Calculated properties

crystal & system & theory & remark & result \\
\hline
gaseous SiClBrI & name: bromochloroiodosilyl radical & binary-encounter-Bethe (BEB) theory on G0W0 levels//ωB97X-D3(BJ) & not checked against measurements & total ionisation cross section σ$_{ion}$ for 70 eV electrons 16.1 Å²; total ionisation cross section σ$_{ion}$ for 100 eV electrons 14.9 Å²; total ionisation cross section σ$_{ion}$ for 200 eV electrons 10.9 Å²; total ionisation cross section σ$_{ion}$ for 500 eV electrons 6.04 Å²; total ionisation cross section σ$_{ion}$ for 1000 eV electrons 3.57 Å² \\
reaction Ni(EtCp)2(g) + 1/2 Si2Cl6(g) + 1/2 H2(g) → NiSi(s) + 2 cyclo[C(CHCH3)CHCHCHCH](g) + 3 HCl(g) & - & ωB97M(2) with measured sublimation enthalpies and rev-vdW-DF2's formation energy of the solid & the same calculation in ωB97M-V missed its lab check & change in enthalpy on reaction, ΔH, at 298 K 3.57 eV \\
Hf(NH2)(HF)F2 adsorbed on Hf/N-terminated HfN(100) & - & RPBE//rev-vdW-DF2 & the same calculation in rev-vdW-DF2 missed its lab check; some starts fell apart, so it may be short-lived & formation energy ΔE$_f$ with respect to solid hafnium and gaseous HF, NH$_3$ and H$_2$ -4.78 eV \\
amorphous 2:1:3 indium-gallium-zinc oxide & Zn atom (bonded to 3 O; 3.69 Å from the defect) at an O vacancy (charge 0; the missing O was bonded to 3 In and 1 Zn; nearest metals In at 2.2 Å, In at 2.3 Å, Zn at 2.4 Å, Zn at 3.2 Å and Zn at 3.2 Å) & HSE06 on r²SCAN geometries & such values missed their lab check; a learned potential made the glass; it may ionize in a larger cell; includes a lasting rearrangement of the glass & ⁶⁷Zn NMR quadrupolar coupling parameter C_Q -19.7 MHz \\
the gas-phase dissociative ionization e⁻ + Si(NMe2)3(OEt) → Si(NMe2)2(OEt) + NMe2⁺ (rearranged) + 2 e⁻ & - & r²SCAN-D4//ωB97X-D3(BJ) & not checked against measurements & 0 K thermochemical threshold energy 9.87 eV \\
gas-phase dissociative electron attachment e⁻ + HfCl2(OiPr) → HfCl(OiPr)⁻ + Cl & - & CCSD(T)//ωB97X-D3(BJ) & not checked against measurements & 0 K thermochemical threshold energy 4.30 eV \\
hydroxyl-terminated wurtzite ZnO(0001) with bridging OH at a surface density of 5.6 nm⁻² & F atom (in ClF2; bonded to Cl; accepting an H bond from O) of reacted ClF3 (split into ClF2 (on O and Zn) and F (on Zn)), adsorption density 0.92 nm⁻² & r²SCAN on r²SCAN+rVV10 geometries & the slab has an unscreened polarization field; other products may be lower & F Bader charge (ground state) -0.53 e \\
one adsorbed indium atom at a step with a triangular microfacet (B type) on the (111) surface of silver & - & transition-state theory on RPBE with r²SCAN+rVV10's prefactor & the same calculation in r2SCAN+rVV10 missed its lab check on barriers; only a scale, as the barrier is under 3 kT & k$_{terrace}$ per path for hopping (T = 25 °C) 3e+11 s⁻¹; k$_{terrace}$ per path for hopping (T = 100 °C) 3.8e+11 s⁻¹; k$_{terrace}$ per path for hopping (T = 250 °C) 4.9e+11 s⁻¹; k$_{terrace}$ per path for hopping (T = 400 °C) 5.7e+11 s⁻¹ \\